Be8OsV3 [P3m1], (0001) facet, alternative slab cut
functional: r2SCAN
surface formation energy: 2.98 J/m2

RhCaAs [Pnma]
functional: r2SCAN
net magnetization: 0.00 Bohr magnetons per atom

Cr3Tl2O12 [C2/c]
functional: r²SCAN+U
bulk modulus: 62 GPa

Hf6BaN8 [P-31m], (0001) facet
functional: r2SCAN
ionisation energy: 1.49 eV

Pd2RhCa3Sr3 [P-62m], (21-30) facet
functional: r²SCAN+rVV10
surface formation energy: 0.67 J/m2

Mo3As [Pm-3n]
functional: r2SCAN
net magnetization: 0.00 Bohr magnetons per atom

SrLa2Cu2O7 [I4/mmm], neutral O vacancy, O-rich
functional: r2SCAN
energy of formation: 0.49 eV

CuBaAs [P213]
functional: revTPSS
mass per unit volume: 6.22 g/cm3

Bi7Na3K3Te14 [P3m1]
functional: r²SCAN+rVV10
formation enthalpy: -0.61 eV atom⁻¹

BiBO3 [P21/c]
functional: HSE06 with spin-orbit coupling
calculated bandgap energy: 3.95 eV

Os2TaZr [Fm-3m]
functional: r2SCAN
shear modulus G: 67 GPa
Young's modulus: 185 GPa

Bi2InNi8Nb2 [I4/mmm]
functional: r2SCAN
mean atomic volume: 16.3 Å^3/atom